{"formula": "Yb(BH₄)₂ (ytterbium(II) borohydride)", "sg": "Fddd, #70", "xc": "r2SCAN", "me* along b [m_e]": 0.38, "electron mass parallel to the a-axis [m_e]": 0.46, "me*[001] [m_e]": 0.93}
{"formula": "BaRu₂O₆", "sg": "Pbam, #55", "xc": "r2SCAN shifted to the HSE06 gap", "long-wavelength limit of the optical refractive index n∞": 3.07, "ion-clamped dielectric constant": 9.42, "n(589 nm)": 3.97, "long-wavelength birefringence": 0.652, "birefringence at a wavelength of 589 nm": 1.291, "absorption threshold for vertical transitions at α = 1 μm⁻¹ [eV]": 1.96}
{"formula": "Cs2Li2CdCl6", "sg": "C2/m", "xc": "r2SCAN+rVV10", "ΔEf [eV per atom]": -1.99}
{"formula": "Cs₃Bi (tricesium bismuthide)", "sg": "Fm3̄m, #225", "xc": "r2SCAN+rVV10", "average electron effective mass [m_e]": 0.18}
{"formula": "TaWAl₆", "sg": "P4/mmm, #123", "xc": "r2SCAN", "elastic stiffness C11 [GPa]": 231, "elastic stiffness C12 [GPa]": 144, "elastic stiffness C13 [GPa]": 76.4, "elastic stiffness C33 [GPa]": 300, "elastic stiffness C44 [GPa]": 115, "elastic stiffness C66 [GPa]": 150}
{"formula": "Ba₅Pd₂Ag", "sg": "I4/mcm, #140", "xc": "r2SCAN", "5d-projected local density of states at the Fermi level per eV per barium atom": 0.76, "4d-projected local density of states at the Fermi level per eV per palladium atom": 0.093, "4d-projected local density of states at the Fermi level per eV per silver atom": 0.029}
{"formula": "Na₂PtH₆", "sg": "Fm3̄m, #225", "xc": "r2SCAN", "cell volume per atom [Å³/atom]": 10.7}
{"formula": "MgNi₃N", "sg": "Pm3̄m, #221", "xc": "r2SCAN", "Mg-site Vzz [×10²¹ V/m²]": 0.00, "Ni-site Vzz [×10²¹ V/m²]": 3.78, "quadrupole asymmetry parameter for nickel": 0.00, "absolute value of eQV_zz/h at the nickel nucleus [MHz]": 14.8, "highest nuclear quadrupole resonance frequency of nickel [MHz]": 7.40, "N-site Vzz [×10²¹ V/m²]": 0.00}
{"formula": "CrV3O8", "sg": "Cm", "xc": "r2SCAN+U", "cell volume per atom [Å³/atom]": 11.3}
{"formula": "BaPbCd₂F₈", "sg": "I4̄m2, #119", "xc": "r2SCAN", "occupation n_5p per Ba atom": 5.9, "occupied Ba 5p band centre relative to the VBM [eV]": -9.53, "occupation n_6s per Pb atom": 1.9, "occupied Pb 6s band centre relative to the VBM [eV]": -4.34, "occupation n_6p per Pb atom": 0.7, "occupied Pb 6p band centre relative to the VBM [eV]": -3.26}
{"formula": "Y₃AuAl₃Sn₂", "sg": "P6̄2m, #189", "xc": "r2SCAN", "D(EF) [per eV per atom]": 0.45}
{"formula": "C10H7F3O3", "sg": "P-1", "xc": "r2SCAN+SOC", "VB spin splitting [meV]": 0.00, "spin-splitting coefficient αVB [eV Å]": 0.00, "energy separation of the spin-split conduction bands [meV]": 0.00, "spin-splitting strength α in the conduction band [eV Å]": 0.00}
{"formula": "Cs₂KYCl₆", "sg": "P2₁/c, #14", "xc": "r2SCAN+SOC", "VB spin splitting [meV]": 0.00, "spin-splitting coefficient αVB [eV Å]": 0.00, "energy separation of the spin-split conduction bands [meV]": 0.00, "spin-splitting strength α in the conduction band [eV Å]": 0.00}
{"formula": "V₃CrMn₂", "sg": "P4/mmm, #123", "xc": "r2SCAN", "D(EF) [per eV per atom]": 0.40}
{"formula": "Sc₆Ni₅Ge", "sg": "Immm, #71", "xc": "r2SCAN", "interband ε2 averaged over 800–2500 nm": 20}
{"formula": "SrNi₂BiSb", "sg": "P2₁/m, #11", "xc": "r2SCAN", "Fermi-level density of states g(EF) in the presence of SOC [per eV per atom]": 0.57}
{"formula": "CrCoIr₆", "sg": "P6̄m2, #187", "xc": "r2SCAN", "Fermi-level density of states g(EF) in the presence of SOC [per eV per atom]": 0.78, "E_coh (SOC) [eV per atom]": 5.89}
{"formula": "half-Heusler ZrCoSb", "xc": "r2SCAN", "average Bader charge of Zr [e]": 1.52, "average Bader charge of Co [e]": -0.91, "average Bader charge of Sb [e]": -0.61}
{"formula": "SnMo₆S₈ Chevrel phase", "xc": "r2SCAN", "interband ε2 averaged over 800–2500 nm": 6.2}
{"formula": "LiCaMnF₆", "sg": "C2/c, #15", "xc": "r2SCAN+U", "average electron effective mass [m_e]": 27.00}
{"formula": "VTe₄", "sg": "P4/mcc, #124", "xc": "r2SCAN", "average on-site plus induced spin moment μs per V [μ_B]": 1.43}
{"formula": "Li₂TlIO₆", "sg": "R3, #146", "xc": "r2SCAN", "effective mass of electrons in the (001) plane [m_e]": 0.51, "me*[001] [m_e]": 0.40}
{"formula": "La₅Mg₄In", "sg": "P4/mmm, #123", "xc": "r2SCAN", "plasma energy [eV]": 2.58, "root mean square (RMS) electron velocity on the Fermi surface [×10⁵ m/s]": 2.75, "ρλ [×10⁻¹⁶ Ω m²]": 23.7, "lowest Drude plasma frequency [eV]": 1.72, "maximum plasma energy ħω_p [eV]": 2.92, "product of bulk resistivity and mean free path (ρ0λ) along the optimal axis [×10⁻¹⁶ Ω m²]": 18.4}
{"formula": "NaSrCrO₄", "sg": "P2₁/m, #11", "xc": "r2SCAN+U", "absolute value of eQV_zz/h at the strontium nucleus [MHz]": 45.6, "highest nuclear quadrupole resonance frequency of strontium [MHz]": 6.95, "Cr-site Vzz [×10²¹ V/m²]": -8.90, "quadrupole asymmetry parameter for chromium": 0.00, "absolute value of eQV_zz/h at the chromium nucleus [MHz]": 32.3, "highest nuclear quadrupole resonance frequency of chromium [MHz]": 16.1}